An O atom (of a hydroxyl; neighbours Zn at 1.97 Å (which has 5 O), In at 2.13 Å (6 O); H at 0.984 Å; 0.98 Å from the defect) at interstitial H (charge +1; as a hydroxyl; nearest metals Zn at 2.3 Å, In at 2.6 Å, Ga at 2.6 Å, Zn at 2.7 Å and In at 3.0 Å) in InGaZnO4 (amorphous, quench rate = 270 K/ps) (broadening = 1 eV, energy calibrated to expt. ZnO peak) was studied in r2SCAN with a full core hole (remark: not checked against measurements; a learned potential made the glass), where its peak cross-section of the O K-edge absorption (1st of 4 peaks) equals 0.71 Mb, its peak cross-section of the O K-edge absorption (2nd of 4 peaks) equals 0.97 Mb, its peak cross-section of the O K-edge absorption (3rd of 4 peaks) equals 1.20 Mb and its peak cross-section of the O K-edge absorption (4th of 4 peaks) equals 0.44 Mb.